DFT results

formula; case; functional; volume per cation site [Å³]
P42/nmc ZrO₂ with 1.56% of the anion sites occupied by N and 1.56% by Cl; Zr₃₂O₆₂NCl periodic cell, no epitaxial constraint, relaxed lattice; r2SCAN+rVV10; 34.27